Al7Ag2Ca3 [R-3m, rhombohedral], palladium incorporated on the silver sublattice (Pd_{Ag}), 1-in-8 replacement by SevenNet-0 (machine-learned potential) => substitution energy E_sub -1.3 eV
Fe6Co5Ni, (10-10) film, about 10 Å thick ({211} on the underlying cubic axes), with Mo for the outermost Fe by BEEF-vdW (remark: doubtful: the cells may differ in a second way, such as a distortion that only some of them made, so their differences needn't come from the stated change) => magnetic moment per atom 1.5 μB/atom
CoTa2Ti2 [I4/mmm, tetragonal], neutral tantalum on the cobalt site (Ta_{Co}), 25-atom supercell, referenced to the pure elements by PBEsol => formation energy 1.0 eV
SnIn4Mg7 [P-3m1, trigonal], neutral magnesium on the indium site (Mg_{In}) (site 1 of 2), 48-atom supercell, referenced to the pure elements by HSE06 (remark: doubtful: it includes the strain energy of another functional's geometry) => formation energy 0.3 eV
Ga2SiSe [I-42d], (110) surface, 6.0 Å film by r2SCAN+rVV10 => computed band gap Eg 0.4 eV
VPt3 [Pm-3m], Nb substituting for V, 1 in 8 by TM => electronic DOS in a window of about ±0.4 eV centered on the Fermi energy 0.868 states/eV per atom, spin polarization around the Fermi energy 63.01 %, net spin magnetisation per cell 10.03 μB, largest local spin magnetic moment μ_spin 1.541 μB
Ni3Co2(101) surface [I4/mmm, tetragonal], thickness t = 9.7 Å by r2SCAN => electron work function 4.4 eV
Al3Ga4As7 [R3, rhombohedral], neutral native aluminum interstitial (Al_{i}), 42-atom supercell, referenced to the pure elements by r2SCAN (remark: doubtful) => formation energy 3.8 eV